Computed values

crystal & symmetry & theory & remark & result \\
\hline
CuIn4 & Ccce & MACE-MPA-0 (machine-learned potential) & without LO-TO splitting & top zone-centre optical mode 152 cm-1 \\
Pb4SSe3 & Pmm2 & GGA-PBE & doubtful: the gap is so narrow that the bands may be inverted & me* 0.13 mₑ \\